Computed values

a free-standing (001) slab of monoclinic (P21/c) Hf$_{0.5}$Zr$_{0.5}$O$_{2}$ with 6 cation layers (Hf and Zr in alternate planes, 2×1 cell, bare, doped with 2 Dy for Hf and 1 O vacancy per 53 Å² cell, dopants in the outermost cation layer at the face with the lower vacuum level before doping) was studied in PBEsol on r²SCAN+rVV10 geometries (remark: the same calculation in r2SCAN+rVV10 missed its lab check), where its segregation energy from the film's middle (negative if favorable) equals -0.777 eV per Dy.